First-principles data

[DD-PBE0] self-trapped holes (a peroxide at charge +2) in amorphous In-Ga oxide (In:Ga = 1:5), on atoms within a few Å of an O site at the top of the valence band, originally bonded to Ga at 1.81 Å, Ga at 1.98 Å, In at 2.07 Å, Fermi level at the conduction band minimum, against the perfect film (remark: a learned potential made the glass; not checked against measurements, and a related check on crystals missed; a single hole may be bound too weakly; one site in one model): formation energy (charge +1) = 2.93 eV